Within HSE06 hybrid DFT, tetragonal YOBr [P4/nmm, no. 129] is found to have a theoretical band gap of 5.70 eV. Within HSE06 hybrid DFT, tetragonal BaNd2MnS5 [I4/mcm, no. 140] (remark: 4f levels left out) is found to have a theoretical band gap of 2.08 eV.